compound & system & functional & remark & result \\
\hline
amorphous In-Zn oxide (In:Zn = 2:1) & O atom (neighbours Zn at 2.02 Å (which has 4 O), In at 2.20 Å (6 O), In at 2.20 Å (5 O), In at 2.34 Å (6 O)), defect-free, quenched sample 6, 1 eV broadening, energy scale calibrated to ZnO's measured peak & r2SCAN with a full core hole & such values missed their lab check; a learned potential made the glass & leading-edge position of the O K-edge XAS at σ$_{abs}$ = 0.25 Mb 531.32 eV; center of gravity of the O K-edge absorption from 528 to 548 eV 538.02 eV; location of the 1st of 3 maxima in the O K-edge absorption cross-section 533.9 eV; O K-edge absorption peak energy (2nd of 3 peaks) 536.8 eV; photon energy at the 3rd of 3 O K-edge absorption maxima 538.8 eV \\
C_i near the SiO$_{2}$/4H-SiC(1$\bar{1}$00) interface & located 1.1 Å inside the amorphous SiO$_{2}$ layer from interface 1, coordinated by 1 C + 1 O at charge +2 and by 1 O at charge -2 & HSE & one site in one model; its rebonding leaves an atom further out short of a bond & net magnetic moment (spin only) in charge state -1 1 Bohr magnetons; nearest-neighbour distance of the C atom (C–O), q = -1 1.182 Å; IAO charge of the C atom, charge state -1 0.27 e; max. Hirshfeld spin per atom (C, q = -1) 0.47 Bohr magnetons \\
free-standing (001) slab of polar orthorhombic (Pca21) HfO$_{2}$ with 8 cation layers & polar axis along c, 1×2 supercell, 1 O²⁻ transferred from the negative to the positive surface per 52 Å² & r2SCAN+rVV10 & not checked against measurements; the k-mesh can miss a band edge & electron affinity (EA) on the face with negative polarisation charge 3.72 eV \\
H-covered Si$_{0.5}$Ge$_{0.5}$(100)(2×1) (two H per dimer, one on each atom) & recoil ejection of H from the surface, H on top of the slab with 1 H-Ge bond to the surface, kicked 50° off the outward normal along a random unobstructed azimuth, 1.22 nm² lateral cell, 0 K & HSE06 on r2SCAN geometries & not checked against measurements & E$_{removal}$ (neutral H to infinite separation, unrelaxed) 3.15 eV \\